First-principles data

LAK on r2SCAN+rVV10 geometries predicts that 2H-MoS$_{2}$:F (P63/mmc, 6.25% S-site substitution, [F] = 2.3×10²¹ cm⁻³) (bulk van der Waals crystal, ordered neutral dopants, lattice fixed at undoped-host r2SCAN+rVV10 values, m (Cs) site, without spin-orbit coupling) (remark: not checked against measurements; another form is close in energy, and other methods may prefer it) has a shift on doping of the lowest level into which the conduction band edge splits (majority spin) of -0.229 eV, a spectral weight of the lowest level into which the conduction band edge splits (majority spin) of 24 %, a shift on doping of the second-lowest level into which the conduction band edge splits (majority spin) of -0.051 eV, a spectral weight of the second-lowest level into which the conduction band edge splits (majority spin) of 14 %, a shift on doping of the third-lowest level into which the conduction band edge splits (majority spin) of 0.053 eV and a spectral weight of the third-lowest level into which the conduction band edge splits (majority spin) of 19 %.
LAK on r2SCAN+rVV10 geometries gives 2H-WSe2 (P63/mmc) with Tc on 4.17% of the W sites (6.7×10²⁰ cm⁻³) (bulk layered crystal, periodic array of neutral dopants, at the undoped r2SCAN+rVV10 lattice, site symmetry mm2, no spin-orbit coupling) (remark: not checked against measurements; another form is close in energy, and other methods may prefer it) a shift on doping of the lowest level into which the conduction band edge splits (minority spin) of -0.130 eV, a spectral weight of the lowest level into which the conduction band edge splits (minority spin) of 39 %, a shift on doping of the second-lowest level into which the conduction band edge splits (minority spin) of 0.018 eV, a spectral weight of the second-lowest level into which the conduction band edge splits (minority spin) of 43 %, a shift on doping of the third-lowest level into which the conduction band edge splits (minority spin) of 0.197 eV and a spectral weight of the third-lowest level into which the conduction band edge splits (minority spin) of 10 %.
LAK on r2SCAN geometries predicts that the F-43m phase of ZnTe with Cl-for-Te substitution at 6.25% of the Te positions (doping level 1.1×10²¹ cm⁻³) (neutral dopant repeated periodically, cell clamped at the dopant-free r2SCAN+rVV10 lattice, SO coupling ignored) (remark: not checked against measurements) has a shift on doping of the lowest level into which the conduction band edge splits of -0.440 eV, a spectral weight of the lowest level into which the conduction band edge splits of 79 %, a shift on doping of the second-lowest level into which the conduction band edge splits of 0.486 eV and a spectral weight of the second-lowest level into which the conduction band edge splits of 14 %.
r2SCAN on r2SCAN+rVV10 geometries predicts that 2H-phase MoS$_{2}$ (P63/mmc) with 1.56% Cl-for-S substitution (dopant concentration 5.8×10²⁰ cm⁻³) (bulk van der Waals crystal, ordered neutral dopants, lattice fixed at undoped-host r2SCAN+rVV10 values, m (Cs) site, without spin-orbit coupling) (remark: not checked against measurements; another form is close in energy, and other methods may prefer it) has a shift on doping of the lowest level into which the conduction band edge splits (majority spin) of -0.440 eV, a spectral weight of the lowest level into which the conduction band edge splits (majority spin) of 9 %, a shift on doping of the second-lowest level into which the conduction band edge splits (majority spin) of -0.048 eV, a spectral weight of the second-lowest level into which the conduction band edge splits (majority spin) of 56 %, a shift on doping of the third-lowest level into which the conduction band edge splits (majority spin) of 0.069 eV and a spectral weight of the third-lowest level into which the conduction band edge splits (majority spin) of 31 %.
LAK on r2SCAN geometries gives the F-43m phase of AlAs with S-for-As substitution at 6.25% of the As positions (doping level 1.4×10²¹ cm⁻³) (regularly spaced neutral dopants, constrained to the pristine r2SCAN cell, no SO coupling) (remark: not checked against measurements) a shift on doping of the lowest level into which the conduction band edge splits of -0.167 eV, a spectral weight of the lowest level into which the conduction band edge splits of 31 %, a shift on doping of the second-lowest level into which the conduction band edge splits of -0.013 eV and a spectral weight of the second-lowest level into which the conduction band edge splits of 66 %.
LAK on r2SCAN geometries predicts that InGaZnO4 (R3m) with Pb on 11.1% of the Ga sites (1.4×10²¹ cm⁻³) (crystal with Ga and Zn in separate layers, periodic array of neutral dopants, at the undoped r2SCAN lattice, no spin-orbit coupling) (remark: not checked against measurements; its carriers are neither clearly free nor bound; the conduction band edge is ill-defined) has a shift on doping of the lowest level into which the conduction band edge splits (majority spin) of -0.985 eV, a spectral weight of the lowest level into which the conduction band edge splits (majority spin) of 57 %, a shift on doping of the second-lowest level into which the conduction band edge splits (majority spin) of 0.800 eV and a spectral weight of the second-lowest level into which the conduction band edge splits (majority spin) of 42 %.
r2SCAN on r2SCAN+rVV10 geometries gives HfS2 (P-3m1) with V on 11.1% of the Hf sites (1.7×10²¹ cm⁻³) (bulk layered crystal, periodic array of neutral dopants, at the undoped r2SCAN+rVV10 lattice, no spin-orbit coupling) (remark: not checked against measurements) a shift on doping of the lowest level into which the conduction band edge splits (minority spin) of -0.151 eV, a spectral weight of the lowest level into which the conduction band edge splits (minority spin) of 60 %, a shift on doping of the second-lowest level into which the conduction band edge splits (minority spin) of 0.226 eV and a spectral weight of the second-lowest level into which the conduction band edge splits (minority spin) of 34 %.
TASK on r2SCAN geometries gives O-substituted 3C-SiC (F-43m) at a doping level of 1.5×10²¹ atoms/cm³ (3.12% of C lattice positions) (periodic impurity array (q = 0), undoped r2SCAN latt. params., site sym. 3m, w/o SOC) (remark: not checked against measurements; another form is close in energy, and other methods may prefer it) a shift on doping of the lowest level into which the conduction band edge splits of -0.649 eV, a spectral weight of the lowest level into which the conduction band edge splits of 30 %, a shift on doping of the second-lowest level into which the conduction band edge splits of 0.043 eV and a spectral weight of the second-lowest level into which the conduction band edge splits of 66 %.
r2SCAN meta-GGA gives Pmc21 MgZnO$_{2}$ doped with 2.6×10^21 cm^-3 Sb on Zn sites (12.5% substitution) (long-range-ordered alloy, q = 0 dopant with periodic images, r2SCAN lattice of the undoped host, site point group m, no SOC) (remark: not checked against measurements; the host is distorted throughout the cell; another form is close in energy, and other methods may prefer it; the conduction band edge is ill-defined) a shift on doping of the lowest level into which the conduction band edge splits (minority spin) of -1.872 eV, a spectral weight of the lowest level into which the conduction band edge splits (minority spin) of 41 %, a shift on doping of the second-lowest level into which the conduction band edge splits (minority spin) of 0.909 eV and a spectral weight of the second-lowest level into which the conduction band edge splits (minority spin) of 54 %.
r2SCAN meta-GGA predicts that GaAlAs2 (P-4m2) with O on 1.56% of the As sites (3.4×10²⁰ cm⁻³) (ordered alloy, periodic array of neutral dopants, at the undoped r2SCAN lattice, site symmetry mm2, no spin-orbit coupling) (remark: not checked against measurements; another form is close in energy, and other methods may prefer it) has a shift on doping of the lowest level into which the conduction band edge splits (majority spin) of -0.086 eV, a spectral weight of the lowest level into which the conduction band edge splits (majority spin) of 27 %, a shift on doping of the second-lowest level into which the conduction band edge splits (majority spin) of 0.051 eV, a spectral weight of the second-lowest level into which the conduction band edge splits (majority spin) of 30 %, a shift on doping of the third-lowest level into which the conduction band edge splits (majority spin) of 0.127 eV and a spectral weight of the third-lowest level into which the conduction band edge splits (majority spin) of 21 %.